Calculated properties

| Formula | Space group | System | Method | Remark | Result |
|---|---|---|---|---|---|
| GaMoTa₂ | P4/mmm, no. 123 | Sn(Ga) defect, site fraction 1/8 | r2SCAN+rVV10 | - | DOS near EF (about ±0.4 eV) 0.527 states/eV per atom |
| IrAl3 | P63/mmc | (0001) surface, 7.7 Å film | DFT (r2SCAN) | - | avg. NN distance rNN 2.499 Å; z_max − z_min of the slab's atomic positions 6.279 Å; shortest interatomic distance 2.473 Å |
| H₃OBr | - | neutral v(O) defect in a sheet, 35-atom simulation cell | MS-B86bl | doubtful | EA 2.20 eV |
| Ga₁₁GeSe₆S₆ | P3, no. 143 | middle impurity pair | r2SCAN+rVV10 | - | pair binding energy (negative = bound) -0.969 eV |
| (010) CoAuS₂ surface | P2/c, no. 13 | 16.6 Å thick | HSEsol | - | calculated E_gap 0.63 eV |
| Sc2STe2 | Cm | - | DFT (LDA) | - | calculated E_gap 0.00 eV |
| Y₅LaP₂As₄ | C2/m, no. 12 | - | PET-OMat-S (machine-learned potential) | - | E_form -1.57 eV per atom |
| AlB2 | P6/mmm | - | DFT (r2SCAN) | - | DOS near EF (about ±0.4 eV) 0.128 states/eV per atom |
| (110) AuPtCa₂ surface | P2₁/m, no. 11 | 10.2 Å thick | DFT (r2SCAN) | - | avg. NN distance rNN 2.864 Å; z_max − z_min of the slab's atomic positions 9.790 Å; shortest interatomic distance 2.773 Å |
| CdAlAsSe | R3m | - | hybrid DFT (HSE06) | - | calculated maximum gap around the Fermi energy 1.949 eV; calculated energy separation between the highest filled and lowest empty states 1.949 eV |
| (101) AuMgBa surface | P4/nmm, no. 129 | 4.0 Å thick | hybrid DFT (HSE06) | doubtful | DOS near EF (about ±0.2 eV) 0.430 states/eV per atom |
| (101) Ru₅TaSi₄ surface | P4/mmm, no. 123 | 5.7 Å thick | hybrid DFT (HSE06) | doubtful: it includes the strain energy of another functional's geometry | surface energy σ 2.75 J m-2 |
| TiHfGe | P31m, no. 157 | neutral v(Ge) defect (next to 3 Hf and 6 Ti), 27-atom supercell, elemental reference states | hybrid DFT (HSE06) | doubtful: it includes the strain energy of another functional's geometry | formation energy 3.65 eV |
| (100) ZrNaRb₂OF₅ surface | I4mm, no. 107 | 12.3 Å thick | DFT (PBEsol) | - | E_vac − E_VBM 6.27 eV |
| Sb₆S₄Te₅ | C2/m, no. 12 | two-dimensional (2D) nanosheet, 2L | HISS+SOC | - | calculated direct band gap 0.849 eV |
| Ga₆Rh₄Y | P6̄m2, no. 187 | - | DFT (r2SCAN) | - | DOS near EF (about ±0.4 eV) 0.376 states/eV per atom |
| InZr₃B | Pm3̄m, no. 221 | - | HISS | - | DOS near EF (about ±0.4 eV) 0.399 states/eV per atom; modulus of rigidity (Hill average) 98.69 GPa; aggregate Young's modulus Y (VRH) 235.8 GPa; elastic stiffness coefficient c11 296.1 GPa; elastic stiffness coefficient c12 44.87 GPa; elastic stiffness coefficient c44 83.93 GPa |
| Ti2Sn2S5Se3 | Cm | neutral S vacancy (site 3 of 4), 24-atom cell, from the pure elements | hybrid DFT (HSE06) | doubtful: it includes the strain energy of another functional's geometry | formation energy 1.04 eV |
| (100) CuAsSe₂ surface | Pna2₁, no. 33 | 3.8 Å thick | hybrid DFT (HSE06) | - | calculated E_gap 1.53 eV |
| (110) ordered Ba₀.₅Sr₁.₅Zn surface | C2/m, no. 12 | 4.3 Å thick | hybrid DFT (HSE06) | - | calculated E_gap 0.00 eV |
| Y3NiAlS7 | P63 | As substituting for S (site 3 of 3), 1 in 14 | hybrid DFT (HSE06) | - | calculated energy separation between the highest filled and lowest empty states 1.289 eV; total magnetic moment per cell 3 Bohr magnetons; largest local spin magnetic moment μ_spin 1.378 Bohr magnetons |
| TaTi2Sn2Se10 | C2/m | sheet, 2 layers | DFT (LDA) | - | work function 5.77 eV |
| (112̄0) NiCo₂Ru₃ surface | P3m1, no. 156 | 5.3 Å thick | DFT (r2SCAN) | doubtful | DOS near EF (about ±0.2 eV) 1.003 states/eV per atom; spin polarization near the Fermi level -36.73 %; largest local spin magnetic moment μ_spin 2.111 Bohr magnetons |
| In6Ga | C2/m | neutral In-on-Ga antisite, 28-atom cell, In-rich | DFT (PBEsol) | - | formation energy 0.07 eV |